Cadmium diffusion via vacancies in Ti₂CN in I4₁/amd (ordered alloy, substitutional on the Ti site, paired with a Ti vacancy) was studied in PBEsol on r2SCAN geometries (remark: not checked against measurements; activation energies built on it missed their lab check), where its Em (3D) equals 4.31 eV and its peak energy of the highest impurity–vacancy exchange step, measured from the most strongly bound impurity–vacancy pair equals 1.48 eV.

A gallium–hydrogen defect pair (Ga_Ti–Hᵢ) in rutile titanium(IV) oxide (charge 0, atom: O with 1 H at 0.98 Å, 1 Ga at 2.03 Å and 2 Ti at 2.13 to 2.14 Å, 1.0 Å from the defect) was studied in HSE06 ΔSCF on r2SCAN geometries (remark: such values missed their lab check), where its ΔEB(O 1s) relative to the perfect crystal equals 1.77 eV.

F-43m GaSb containing 2.7×10²⁰ cm⁻³ of C_Ga defects (1.56% of Ga sites) (ordered neutral dopants, r2SCAN+rVV10 lattice parameters of the pristine host, spin-orbit coupling neglected) was studied in LAK on r2SCAN geometries (remark: not checked against measurements; one dopant per cell can't show mixed charge states), where its number of free charge carriers in the host bands per impurity atom equals 0.00.

Within DFT-r2SCAN, Si at the Σ13 (510)[001] symmetric tilt grain boundary in fcc Al (most stable site, one solute atom per 1.22 nm²) is found to have a d_min(Si-Al) at the Si solute of 2.61 angstrom and a volume of the Voronoi polyhedron around the Si solute of 14.5 Å^3.

Within DFT-r2SCAN, a free-standing 0.81 nm diameter [100] nanowire of Ni2Si in Pnma (24 atoms per repeat, as Ni16Si8) is found to have a proportion of bulk bonds up to 2.78 Å long missing from the unrelaxed as-cut structure of 28 % and a fraction of undercoordinated atoms in the ideal bulk-cut structure of 75 %.

Within DD-RSH-CAM, fluorine on the selenium site (F_Se) in ordered GeSe₀.₂₅S₀.₇₅ in P1̄ (chemically ordered alloy) is found to have a dNN(F–Ge) at q = +1 of 2.04 angstrom, a distance of the F atom from the lattice site, charge +1 of 0.73 angstrom, a dNN(F–Ge) at q = -1 of 1.81 angstrom and a distance of the F atom from the lattice site, charge -1 of 1.02 angstrom.

An O atom (neighbours Ga at 1.86 Å (which has 3 O), Zn at 1.96 Å (4 O), Zn at 2.02 Å (5 O), Zn at 2.03 Å (5 O); 2.9 Å from the defect) at an O vacancy (charge 0; the missing O was bonded to 1 In, 1 Ga and 2 Zn; nearest metals Ga at 1.4 Å, Zn at 1.6 Å, Zn at 1.7 Å, In at 2.7 Å and Zn at 3.3 Å) in amorphous In-Ga-Zn oxide (In:Ga:Zn = 5:1:6) was studied in LAK with a full core hole on r2SCAN geometries (remark: such values missed their lab check; a learned potential made the glass), where its change in oxygen K-edge X-ray absorption onset energy from that of the same atom without the defect equals -0.50 eV and its E_centroid(with defect) − E_centroid(without defect) for the same atom's O K-edge absorption equals 0.12 eV.

Within rev-vdW-DF2, the copper–ligand dissociation step Cu(CH₃NC(CH₂)NCH₃)* → Cu* + CH₃NC(CH₂)NCH₃* on the Al/Cu-terminated θ-CuAl₂(101) slab (remark: the saddle has no imaginary mode on a rigid slab) is found to have a Cu-N separation at the saddle point for the dissociating bond of 2.71 angstrom, a net adsorbate charge at the transition state from Bader analysis of -2.58 e and a ZPE(TS) − ZPE(reactant state) of -0.06 eV.

Within DFT-r2SCAN, Mo at the (114)[11̄0] Σ9 STGB of bcc W (substitutional at W site, 4.69 solute atoms/nm²) is found to have a shortest molybdenum-tungsten distance of 2.65 angstrom, a Mo solute Bader net charge of 0.42 e and a grain boundary expansion relative to the clean boundary, measured along the boundary normal of 0.01 angstrom.

unsaturated Si bond on an Si atom bonded to one Ge, one O and one Si near the interface of HfO₂/SiO₂ on Si₀.₇₅Ge₀.₂₅(001) with the in-plane lattice constant of Si (0.6 Å into the Si0.75Ge0.25 from interface 1, the upper (001) face of Si0.75Ge0.25 against SiO2, total charge 0, reaction: Si-H + H2S → Si-SH + H2) was studied in HISS (remark: one path at one site in one model; an end point may not be fully relaxed; the products have a lower arrangement; not checked against measurements), where its final-state energy EFS measured from the neutral passivated site and gas-phase H₂S at infinite separation equals 0.38 eV.

the reaction Ni(iPr-amd)2(g) + 4 SiH3Cl(g) → NiSi2(s) + 2 CH3CH(CH3)NCHCH3(g) + 2 SiCl2(g) + 2 CH3CN(g) + C2H2(g) + 8 H2(g) (iPr-amd: N,N'-diisopropylacetamidinate) was studied in r2SCAN+rVV10//rev-vdW-DF2 (remark: this method missed its lab check, putting depositions too far uphill), where its electronic contribution to the reaction energy equals 7.89 eV, its thermodynamic driving force as ΔG of reaction at 200 °C, each gas at 1 bar equals -0.02 eV, its thermodynamic driving force as ΔG of reaction at 300 °C, each gas at 1 bar equals -1.43 eV and its thermodynamic driving force as ΔG of reaction at 400 °C, each gas at 1 bar equals -2.85 eV.

Within r2SCAN+rVV10, Rh_6 cluster on the bare (0001) surface of hexagonal La₂O₃ (adsorbed without reacting with the surface) (remark: this method missed its lab check) is found to have an energy change on going from the flat-lying to the heaped or upright form of -1.02 eV.